Computed values

Q: What does r²SCAN+U give for trigonal BaPbCo2O6 in P312, no. 149?
A: The volume is 14.8 Å³ per atom.

Task: estimate the DFT-r2SCAN result for cubic Li3VO4 (lithium orthovanadate) in P-43m, no. 215.
Answer: density 1.71 g/cm³, energy above competing phases 250 meV/atom and cohesive energy 4.90 eV/atom

Task: estimate the DFT-r2SCAN result for hexagonal La2IrAs2 in P6_3/mmc, no. 194.
Answer: formation energy -1.37 eV per atom

Task: estimate the DFT-r2SCAN result for cubic ordered K0.5Na0.5MgF3 in Fm-3m, no. 225.
Answer: net magnetic moment 0.00 μB per atom

Q: What does r²SCAN+U give for Cs4Mn3F12 in I4/mmm?
A: The density is 4.46 g/cm³.

Task: estimate the DFT-r2SCAN result for MoBr6Cl2 in P21/m.
Answer: largest atomic moment 1.52 μB, magnetisation 0.08 T and lead of parallel spins over the best other order 0.0 meV per magnetic atom

Task: estimate the r²SCAN+D4 result for rhombohedral Sb2TeSe2 in R-3m, no. 166.
Answer: formation energy -0.22 eV per atom

Task: estimate the DFT-r2SCAN result for orthorhombic Ba4Bi2Cu2O9 in Pmmm, no. 47.
Answer: density 6.95 g/cm³, energy above competing phases 194 meV/atom, cohesive energy 4.50 eV/atom and states at Fermi level 0.20 per eV per atom

Q: What does DFT-r2SCAN give for orthorhombic RbCuHgF6 in Cccm, no. 66?
A: The net magnetic moment is 0.00 μB per atom.

Q: What does DFT-r2SCAN give for hexagonal YRuGe in P-62m, no. 189?
A: The volume is 18.3 Å³ per atom.

Task: estimate the DFT-r2SCAN result for orthorhombic LaAuOSe in Cmme, no. 67.
Answer: formation energy -2.17 eV per atom

Task: estimate the r²SCAN+U result for monoclinic Fr3NiCl5 in P2_1/m, no. 11.
Answer: density 4.99 g/cm³ and energy above competing phases 22 meV/atom

Task: estimate the DFT-HSE06 result for tetragonal Na2ZnS2 in P-42m, no. 111.
Answer: calculated band gap 3.19 eV

Task: estimate the DFT-r2SCAN result for hexagonal YMgGe in P-62m, no. 189.
Answer: formation energy -0.68 eV per atom

Q: What does r²SCAN+rVV10 give for Mg3BrCl5 in P63cm?
A: The density is 2.65 g/cm³, the energy above competing phases is 4 meV/atom and the cohesive energy is 3.64 eV/atom.

Q: What does DFT-r2SCAN give for tetragonal MnFeIr4 in P4/mmm, no. 123?
A: The volume is 13.7 Å³ per atom.